PBEsol0 predicts that Mg3Zn3SSe2Te3 (Pm) has a calculated band gap of 2.8 eV.
HSE06 predicts that tetragonal InY₂LaN (No. 123) (remark: doubtful: it includes the strain energy of another functional's geometry) has a formation energy of -1.1 eV/atom.
r2SCAN+rVV10 predicts that hexagonal Pt₂Ir₃La (No. 191) has a density of states within about 0.2 eV of the Fermi level of 0.769 states/eV per atom.
r2SCAN gives CaAl2Ge2O8 (P-3) a volume of 14 Å³/atom.
PBEsol gives Ti3HfCN3 (P4mm) (remark: without LO-TO splitting) a highest zone-center phonon of 643 cm-1.
PBEsol gives tetragonal B₄NAs₂Bi (No. 82) a lowest optical phonon at the zone centre (negative if imaginary) of 154.4 cm⁻¹.
PBEsol predicts that tetragonal Pt₆YSb (No. 123) has a volume of 17 Å³/atom.
PBEsol predicts that tetragonal CuAlBaAs₂ (No. 119) has a volume of 21 Å³/atom.
LDA predicts that cubic CrMoW₂ (No. 225) has a density of states within about 0.2 eV of the Fermi level of 0.522 states/eV per atom and a mean Fermi velocity of 3.955 10⁵ m/s.
r2SCAN predicts that monoclinic Hg₃NI₃ (No. 6) (remark: doubtful: the gap is so narrow that the bands may be inverted) has an electron effective mass of 0.19 m_e.
PBEsol predicts that trigonal GaSnKF₆ (No. 149) has a calculated band gap of 3.6 eV.
SOGGA11 predicts that SbClBr2 (P1) (remark: doubtful: it includes the strain energy of another functional's geometry) has a formation energy of -0.5 eV/atom.